First-principles data

Formula & Symmetry & System & Theory & Remark & Result \\
\hline
bare C54-TiSi2(001) & - & reaction [C2H3O2]* + Ru(tmm)(CO)3 → [C2H3O2]Ru(tmm)(CO)2* + CO (Ru(tmm)(CO)3 = tricarbonyl(trimethylenemethane)ruthenium) at a full inhibitor layer of acetic acid (bound by AcOH → C2H3O2* + H*; 3.2 per nm²), less one molecule per cell,, 1.57 nm² cell & optB88-vdW//r2SCAN+rVV10 & not checked against measurements; an unconfirmed saddle; the slab has a lower form & TS energy relative to separated reactants 0.33 eV \\
gas-phase reaction Hf(OtBu)4 + H2S → Hf(OtBu)3(SH) + tBuOH & - & - & ωB97M(2)//PBE0-D3(BJ) & not checked against measurements; the saddle lies below the separated products; the barrier from the reactants' complex may be much higher & enthalpy of activation, ΔH‡, at T = 298 K for a single step, with separated reactants as the zero of enthalpy 6.8 kJ mol⁻¹ \\
non-crystalline In-Ga oxide of metal composition In:Ga = 1:5 & - & O atom (bonded to 1 In and 2 Ga; 2.89 Å from the defect) at an O vacancy holding one H (charge -1; as H on metal; the missing O was bonded to 3 Ga; nearest metals Ga at 1.8 Å, Ga at 1.9 Å, Ga at 2.2 Å, Ga at 3.3 Å and Ga at 3.9 Å) & LAK on r2SCAN geometries & such values missed their lab check; a learned potential made the glass; metals trap two of the electrons, and in HSE06 such forms are almost never as stable as charge +1 & ¹⁷O QCC (C_Q) 4.67 MHz \\
(001) slab in vacuum with 6 cation layers cleaved from bulk θ-Al$_{2}$O$_{3}$ (space group C2/m) & - & indexed on a 11.8 × 2.9 × 5.6 Å cell, bare & LDA on r2SCAN+rVV10 geometries & not checked against measurements; it may have no barrier to the lower form; only metastable & surface energy (mean of both faces) 2.64 J m⁻²; energy relative to the bulk α (corundum, R-3c) phase 597.1 meV per cation; absolute vacuum-level difference between the two surfaces 0.00 eV \\
gas-phase reaction ZnH(OEt) → ZnH + OEt & - & - & CCSD(T)//PBE0-D3(BJ) & not checked against measurements & bond dissociation enthalpy (BDE) at 298 K 386.8 kJ mol⁻¹ \\
interstitial O at the coincidence interface of Al-terminated θ-CuAl2(001) with TiN(001) & - & one solute atom per 0.72 nm², matched at 1:4 surface cells, rotated by 0°, TiN strained by 0.3% and 0.3% & r2SCAN & not checked against measurements; an idealized interface, with no sites tried inside the TiN & E$_{FS}$^seg, bulk CuAl$_{2}$ interstitial site to CuAl$_{2}$ fracture surface (negative if bound) -0.59 eV \\
rutile SnO2 & P42/mnm & N on O's site, charge +1, spin 1, about Cs symmetry, nucleus: Sn with 5 O at 2.00 to 2.07 Å and 1 N at 2.16 Å, 2.16 Å from the atom with the most spin & DD-PBE0 on HSE06 geometries & this charge is never the stable one & local spin population from Voronoi analysis -0.005 electrons \\
amorphous phase of Si$_{2}$N$_{2}$O & - & reaction Si-N + NH3 → Si-NH2 + H-N of one molecule with one Si-N bond, at one 1.75 Å bond picked as typical, with the attacked Si bonded to 4 N, and the leaving N to 3 Si at angles of 90° and 151° to the bond & r2SCAN+rVV10 & barely checked against measurements; a learned potential made the glass; other bonds change too; probably about 0.2 eV too low, to judge by coupled cluster on molecules; the highest of 2 saddles; leaves out any barrier to the bond's final parting & E$_{TS}$ (vs. free gas + empty glass) 2.97 eV \\
wurtzite GaN & P63mc & Cl on N's site, in the growth that favours it most, with chemical potentials relative to the elements of -1.82 eV for Cl and -1.3 eV for N & r2SCAN with HSE06 band edges + a hydrogenic model with r2SCAN's band mass & not converged with the cell's size; not checked against measurements & defect formation energy ΔH$_{D}$,q (q = +1, E$_{F}$ = E$_{V}$) 1.77 eV; defect formation energy ΔH$_{D}$,q (q = 0, E$_{F}$ = E$_{V}$) 4.96 eV \\
Mo & Im-3m & step along [001] on the (110) surface, unreconstructed, one layer high, from the vicinal (750) surface with terraces 13.3 Å wide & RPBE on rescaled PBEsol geometries & such dipoles came out smaller than the few measured ones & step-induced dipole moment μ per edge repeat (μ > 0 lowers the work function) 0.248 D \\
amorphous In-Ga-Zn oxide (In:Ga:Zn = 5:1:6) & - & Zn atom (bonded to 5 O at 1.95 to 2.30 Å), defect-free, quenched sample 2 & LAK on r2SCAN geometries & such values missed their lab check; a learned potential made the glass & ⁶⁷Zn C_Q -14.9 MHz \\
otherwise clean GaAs(110) surface & - & reaction PH2* → PH* + H* (decomposition of an adsorbed fragment; the group's H moves to a surface As atom that is three or more bonds from its site, and its P atom bonds to a surface Ga atom that is two bonds from its site) at two bonded surface atoms (Ga-PH2 and As-H), 1.35 nm² cell & ωB97M-V//r2SCAN+rVV10 & not checked against measurements & net energy change on reaction, ΔE 1.57 eV; reaction energy to the product, at the best site found 0.68 eV \\